Q: What does DFT-LDA give for HfTi2Ga4 in Immm, no. 71 (P = 16 GPa)?
A: The N(E) within ~0.2 eV of EF is 0.412 states/eV per atom.

Task: estimate the r²SCAN result for ScAuPd4 in F-43m, no. 216.
Answer: N(E) within ~0.2 eV of EF 0.566 states/eV per atom, G_VRH 59.70 GPa, E_Hill 159.1 GPa, C11 223.9 GPa, C12 125.6 GPa and C44 67.98 GPa

Task: estimate the N12 result for AgAu2Pb in Cmc2_1, no. 36 ((100)-plane biaxial strain: -2.25%, cell clamped out of plane) (remark: doubtful).
Answer: N(E) within ~0.2 eV of EF 0.350 states/eV per atom

Task: estimate the r²SCAN result for Mo2CrMn in Fm-3m, no. 225.
Answer: N(E) within ~0.2 eV of EF 0.920 states/eV per atom, ⟨vF⟩ 3.397 10⁵ m/s, E_Hill 293.1 GPa, C11 449.8 GPa, C12 189.7 GPa and C44 99.49 GPa